{"formula": "amorphous 1:3:6 indium-gallium-zinc oxide", "case": "O atom (bonded to 2 In and 1 Zn at 1.97 to 2.15 Å), pristine, quenched model 4", "xc": "r2SCAN with semicore states", "remark": "such values missed their lab check; a learned potential made the glass", "¹⁷O QCC (C_Q) [MHz]": -2.83}